r²SCAN+rVV10 run on bare (010) face of beta-Ga2O3, surface O atom (bonded to Ga, and to C of the adsorbate; 0.2 Å above the adsorbate-free surface's top heavy atom) beside intact adsorbed acetylacetone (enol), coverage 0.73 per nm² (remark: the surface is metastable, as it has a lower form; at best metastable, as a reacted form is lower; a bond of the surface opens) finished: O-Ga bond distance = 1.83 Å, surface–adsorbate O–C bond length = 1.42 Å
r²SCAN+rVV10 run on amorphous InGaZnO4 surface with OH at an areal density of 6.9 nm⁻², surface O atom (bonded to Ga, and to Si of the adsorbate; 0.3 Å below the adsorbate-free surface's top heavy atom; one of 2 alike) beside the adsorbed product of the step O-H* + O-SiH(NMe2)2* → (O)2SiH(NMe2)* + HNMe2 (earlier: SiH(NMe2)3 binds at O-H and loses NMe2 as HNMe2), coverage 0.86 per nm² (remark: one small patch, and a learned potential made the glass; the surface is metastable, as it has a lower form; the product may have lower forms) finished: O-Ga bond distance = 1.81 Å, surface–adsorbate O–Si bond length = 1.62 Å